2H-AlN, substitutional phosphorus impurity at the aluminum site (P$_\text{Al}$), charge state -2, P relaxed off-center; r²SCAN; smallest eigenvalue of the on-site force-constant matrix of P 12.7 eV/Å²; P self-force constant in the principal direction of intermediate stiffness 13.4 eV/Å²; maximum principal value of the onsite force-constant tensor Φ$_{ii}$ of the phosphorus atom 18.2 eV/Å²